Simulation summary

Experimentally, SrRuO3 (GdFeO3-type orthorhombic perovskite, Pnma) has a saturation moment per atom of 0.32 μB (approximate). With LDA, we obtain for SrRuO3 (P63/mmc) a net spin moment of 0.00 μB per atom.

Calculations on the ScRhCuSi$_{2}$(100) surface (I$\bar{4}$m2, no. 119) (3.8 Å thick) with r2SCAN yield a density of states N(E) averaged over approximately E$_{F}$ ± 0.2 eV of 0.599 states/eV per atom.

Calculations on TaIr2RuSi2 (I4mm) with LDA (remark: doubtful: the average over energy may be far from the value at the Fermi level itself, and can even change the other way) yield a density of states N(E) averaged over approximately E$_{F}$ ± 0.4 eV of 0.298 states/eV per atom.

Calculations on the KTcO$_{3}$(001) surface (P2$_{1}$/m, no. 11) (13.0 Å thick) with HISS (remark: doubtful: it includes the strain energy of another functional's geometry) yield a surface energy γ of 0.14 J m-2.